Calculated properties

DFT (LDA) predicts that polar orthorhombic (Pca21) ZrO₂ with Eu on 6.25% of the cation sites and compensating vacancies on 1.56% of the O sites (stress-free, one quasi-random Zr30Eu2O63 cell, uniform polarization reversal with the polar and spacer layers swapping roles) (remark: the same calculation in r2SCAN+rVV10 missed its lab check; real films switch at far lower fields) has an intrinsic coercive field from the maximum slope of the switching path, forward of 7.8 MV/cm and a backward intrinsic coercive field (maximum-slope estimate from the switching path) of 6.4 MV/cm.
DFT-PBEsol predicts that polar Pca2₁ ZrO₂ with cation-site fractions of 6.25% Ba and 12.5% Nb (stress-free, one quasi-random Zr26Nb4Ba2O64 cell, uniform polarization reversal with oxygen crossing the cation planes, through Pbcm) (remark: the same calculation in r2SCAN+rVV10 missed its lab check; real films switch at far lower fields) has an intrinsic coercive field from the maximum slope of the switching path, forward of 11.8 MV/cm and a backward intrinsic coercive field (maximum-slope estimate from the switching path) of 14.0 MV/cm.
DFT-PBEsol predicts that polar orthorhombic (Pca21) Hf0.5Zr0.5O2 with Ce on 12.5% of the cation sites ((001) film at 0% biaxial strain, one quasi-random Hf14Zr14Ce4O64 cell, uniform polarization reversal through the tetragonal structure) (remark: the same calculation in r2SCAN+rVV10 missed its lab check; real films switch at far lower fields) has an intrinsic coercive field from the maximum slope of the switching path, forward of 9.3 MV/cm and a backward intrinsic coercive field (maximum-slope estimate from the switching path) of 8.9 MV/cm.
DFT (r2SCAN) gives polar o-ZrO₂ with 6.25% of the cations replaced by Sn ((111) film at +2% biaxial strain, one quasi-random Zr30Sn2O64 cell, uniform polarization reversal with oxygen crossing the cation planes, through Pbcm) (remark: the same calculation in r2SCAN+rVV10 missed its lab check; real films switch at far lower fields) an intrinsic coercive field from the maximum slope of the switching path, forward of 14.5 MV/cm and a backward intrinsic coercive field (maximum-slope estimate from the switching path) of 15.1 MV/cm.
r2SCAN+rVV10 gives polar orthorhombic (Pca21) HfO2 with N on 3.12% of the anion sites and compensating vacancies on 1.56% of the O sites ((111) film at -2% biaxial strain, Hf32O61N2 cell, uniform polarization reversal through the tetragonal structure) (remark: this method missed its lab check; the tetragonal structure is distorted; real films switch at far lower fields) an intrinsic coercive field from the maximum slope of the switching path, forward of 14.3 MV/cm and a backward intrinsic coercive field (maximum-slope estimate from the switching path) of 9.3 MV/cm.
r2SCAN+rVV10 gives w-Zn₀.₆₇Mg₀.₃₃O with 8.33% Sc and 4.17% compensating vacancies on the cation sublattice (stress-free, one quasi-random Zn26Mg16Sc4O48 cell, uniform polarization reversal through the layered hexagonal structure) (remark: this method missed its lab check; real films switch at far lower fields) an intrinsic coercive field from the maximum slope of the switching path, forward of 3.8 MV/cm and a backward intrinsic coercive field (maximum-slope estimate from the switching path) of 2.8 MV/cm.
DFT-PBEsol gives polar Pca2₁ HfO₂ with cation-site fractions of 12.5% Y and 6.25% W (stress-free, one quasi-random Hf26Y4W2O64 cell, uniform polarization reversal with the polar and spacer layers swapping roles) (remark: the same calculation in r2SCAN+rVV10 missed its lab check; another path to the same state is lower; real films switch at far lower fields) an intrinsic coercive field from the maximum slope of the switching path, forward of 12.3 MV/cm and a backward intrinsic coercive field (maximum-slope estimate from the switching path) of 12.3 MV/cm.
DFT (LDA) gives Zn/Si co-substituted wurtzite AlN with cation-site fractions of 16.7% Zn and 16.7% Si ((0001) film at 0% biaxial strain, one quasi-random Al32Zn8Si8N48 cell, uniform polarization reversal through the layered hexagonal structure) (remark: the same calculation in r2SCAN+rVV10 missed its lab check; real films switch at far lower fields) an intrinsic coercive field from the maximum slope of the switching path, forward of 40.0 MV/cm and a backward intrinsic coercive field (maximum-slope estimate from the switching path) of 40.4 MV/cm.
DFT-PBEsol gives wurtzite GaN with Li on 12.5% of the cation sites and Ti on 25% of the cation sites (stress-free, one quasi-random Ga30Ti12Li6N48 cell, uniform polarization reversal through the layered hexagonal structure) (remark: the same calculation in r2SCAN+rVV10 missed its lab check; real films switch at far lower fields) an intrinsic coercive field from the maximum slope of the switching path, forward of 14.1 MV/cm and a backward intrinsic coercive field (maximum-slope estimate from the switching path) of 16.2 MV/cm.
DFT (LDA) predicts that polar Pca2₁ ZrO₂ with cation-site Y and anion-site H fractions of 6.25% and 3.12% respectively (stress-free, one quasi-random Zr30Y2O62H2 cell, uniform polarization reversal through the tetragonal structure) (remark: the same calculation in r2SCAN+rVV10 missed its lab check; real films switch at far lower fields) has an intrinsic coercive field from the maximum slope of the switching path, forward of 7.9 MV/cm and a backward intrinsic coercive field (maximum-slope estimate from the switching path) of 7.2 MV/cm.
DFT-PBEsol gives polar Pca2₁ ZrO₂ with cation-site fractions of 6.25% Ca and 6.25% W (stress-free, one quasi-random Zr28Ca2W2O64 cell, uniform polarization reversal with oxygen crossing the cation planes, through Pbcm) (remark: the same calculation in r2SCAN+rVV10 missed its lab check; real films switch at far lower fields) an intrinsic coercive field from the maximum slope of the switching path, forward of 14.9 MV/cm and a backward intrinsic coercive field (maximum-slope estimate from the switching path) of 14.9 MV/cm.
r2SCAN+rVV10 predicts that N/F anion-codoped Pca21 ZrO₂, N on 3.12% and F on 3.12% of the anion sublattice (stress-free, Zr32O60N2F2 cell, uniform polarization reversal with oxygen crossing the cation planes, through Pbcm) (remark: this method missed its lab check; real films switch at far lower fields) has an intrinsic coercive field from the maximum slope of the switching path, forward of 14.3 MV/cm and a backward intrinsic coercive field (maximum-slope estimate from the switching path) of 13.7 MV/cm.